Calculations on the reaction Al(CH3)3F* + MoOF3* → Al(CH3)2F* + MoO(CH3)F3* on Mo(110) with harmonic transition-state theory on rev-vdW-DF2 (remark: this method missed its lab check on barriers; a pose with a barely broken bond is lower; only an estimate, as no saddle converged; further bonds break past the saddle) yield a 300 °C reverse rate constant per site at unit coverages, log10(k/s⁻¹) of 7.4.